Q: What does r2SCAN on HSE06 geometries give for the Mg_Si-Be_Si associate in 4H-SiC (4H polytype, charge 0, spin 1, on the hexagonal site of Si and the hexagonal site of Si, about C1 symmetry, nucleus: C with 4 Si at 1.88 to 1.90 Å, 2.91 Å from the atom with the most spin) (remark: may be spin-contaminated; in a test radical the isotropic part was over 25% off the all-electron value)?
A: The isotropic ¹³C hyperfine coupling a is 9.08 MHz and the axial ¹³C hyperfine coupling b (A∥ = a + 2b) is 5.19 MHz.

Task: estimate the PBEsol on HSE06 geometries result for the H_i-S_C associate in cubic diamond (C) (charge 0, spin 1/2, about Cs symmetry, nucleus: C with 3 C at 1.51 to 1.54 Å and 1 S at 1.78 Å, 1.78 Å from the atom with the most spin).
Answer: isotropic ¹³C hyperfine coupling a 134 MHz, axial ¹³C hyperfine coupling b (A∥ = a + 2b) 8.00 MHz and net spin on the atom (in its Voronoi cell) 0.075 electrons